Simulation summary

Crystal  Symmetry  Method  Result
Ag2CuBr6  P21/c  HSE06  sizes of the largest moments within atomic spheres (Ag) 0.20 μB; sizes of the largest moments within atomic spheres (Br) 0.19 μB
PdBa3NaO6  #167  HSE06  sizes of the largest moments within atomic spheres (Pd) 0.37 μB; sizes of the largest moments within atomic spheres (O) 0.13 μB
BiAg4F8  #166  HSE06  sizes of the largest moments within atomic spheres (Ag) 0.23 μB; sizes of the largest moments within atomic spheres (F) 0.12 μB
Sc7CCl12  #146  HSE06  sizes of the largest moments within atomic spheres (Sc) 0.40 μB
YCe3Cs3S8  #166  HSE06  sizes of the largest moments within atomic spheres (Ce) 0.99 μB
Na6CdF12  R-3  HSE06  sizes of the largest moments within atomic spheres (F) 0.50 μB; sizes of the largest moments within atomic spheres (Cd) 0.21 μB
SnFe2TlCl8  #1  HSE06  sizes of the largest moments within atomic spheres (Fe) 3.91 μB; sizes of the largest moments within atomic spheres (Cl) 0.16 μB
CdYNa2F8  #47  HSE06  sizes of the largest moments within atomic spheres (F) 0.31 μB; sizes of the largest moments within atomic spheres (Cd) 0.10 μB
Y6IO12  #148  HSE06  sizes of the largest moments within atomic spheres (O) 0.12 μB; sizes of the largest moments within atomic spheres (I) 0.10 μB
CdCu2Cs3Br9  #164  HSE06  sizes of the largest moments within atomic spheres (Cu) 0.53 μB; sizes of the largest moments within atomic spheres (Br) 0.10 μB
RhTl2Br6  #225  HSE06  sizes of the largest moments within atomic spheres (Rh) 0.69 μB
Cd2CuCs3Br9  #164  HSE06  sizes of the largest moments within atomic spheres (Cu) 0.58 μB
Rb3Cu2NiCl9  P-3m1  HSE06  sizes of the largest moments within atomic spheres (Ni) 1.66 μB; sizes of the largest moments within atomic spheres (Cu) 0.67 μB
SrCr3B4O12  #155  HSE06  sizes of the largest moments within atomic spheres (Cr) 2.49 μB
Ce3PbK3S8  #166  HSE06  sizes of the largest moments within atomic spheres (Ce) 0.99 μB
Mn3LuBa4O12  #166  HSE06  sizes of the largest moments within atomic spheres (Mn) 2.69 μB; sizes of the largest moments within atomic spheres (O) 0.13 μB
MnCo2O6  #12  HSE06  sizes of the largest moments within atomic spheres (Mn) 2.66 μB; sizes of the largest moments within atomic spheres (Co) 1.06 μB
TaPtMgO6  #102  HSE06  sizes of the largest moments within atomic spheres (Pt) 0.37 μB; sizes of the largest moments within atomic spheres (O) 0.12 μB
Li2Cu2PaTe4  C2/m  HSE06  sizes of the largest moments within atomic spheres (Pa) 0.99 μB
MnLiK2Cl6  #164  HSE06  sizes of the largest moments within atomic spheres (Mn) 3.93 μB
Pa3Tl2KS8  #160  HSE06  sizes of the largest moments within atomic spheres (Pa) 0.89 μB
Mn8KO16  #2  HSE06  sizes of the largest moments within atomic spheres (Mn) 3.30 μB
MnNaCs2Br6  #164  HSE06  sizes of the largest moments within atomic spheres (Mn) 4.23 μB
Fr2RbZnF6  Fm-3m  HSE06  sizes of the largest moments within atomic spheres (Zn) 0.29 μB; sizes of the largest moments within atomic spheres (F) 0.12 μB